DFT results

[LDA] CsRbBi2S4 (space group C2), (100) surface, 15.7 Å film (remark: doubtful: it includes the strain energy of another functional's geometry): surface energy σ = 0.23 J/m²
[MS-B86bl] orthorhombic PdAu₄In₂ intermetallic (space group Cmmm, no. 65), Cd_In, 1 in 8 (remark: doubtful: it includes the strain energy of another functional's geometry): ΔE_sub = 0.12 eV
[r2SCAN+rVV10] Co5Ni2 (space group C2/m), (001) surface, 10.8 Å film: WF = 4.32 eV
[HSE] In2GaP2Sb (space group Cm), Sn substituting for In (next to 3 P and 1 Sb), 1 in 12 (remark: doubtful): ΔE_sub = 1.39 eV
[MACE-MPA-0+D3(BJ) (machine-learned potential)] monoclinic ZrS₂I₂ (space group C2/m, no. 12): GH = 9.06 GPa, VRH Young's modulus = 23.24 GPa, isotropic Poisson ratio (VRH) = 0.283
[SevenNet-0 (machine-learned potential)] hexagonal CaPt₂In intermetallic (space group P6₃/mmc, no. 194) (remark: without LO-TO splitting): highest optical phonon frequency at Γ = 165 cm⁻¹
[GGA-PBEsol] rhombohedral MgZn₄S₃Te₂(112̄0) surface (space group R3m, no. 160), 4.0 Å film: E_vac − E_VBM = 5.98 eV
[LDA] L21 ScNi₂Ga(110) surface, 10.5 Å film: WF = 4.09 eV
[r²SCAN] tetragonal strontium magnesium zinc germanide (SrMgZnGe₂) (space group I4̄m2, no. 119): density of states within about 0.2 eV of the Fermi energy = 0.253 states/eV per atom
[r²SCAN] RuCo3Ni2Cu2 (space group P-1): density of states within about 0.4 eV of the Fermi energy = 0.847 states/eV per atom, spin polarization around the Fermi energy = -52.50 %, maximum spin magnetic moment on a single atom = 2.042 μB, energy relative to the composition-weighted average of RuNi₅Cu₂ and RuCo₅Cu₂ in their Immm forms = 9.503 meV atom⁻¹
[r2SCAN+SOC] tetragonal barium platinum silicide (BaPt₄Si₄) (space group I4/m, no. 87), (100) surface plane, 8.4 Å film (remark: doubtful: it includes the strain energy of another functional's geometry): surface energy σ = 1.27 J/m²
[optB88-vdW] Ba2BiNbO6 (space group C2/c), Ca substituting for Ba (site 2 of 2), 1 in 8 (remark: doubtful: it includes the strain energy of another functional's geometry): ΔE_sub = 0.31 eV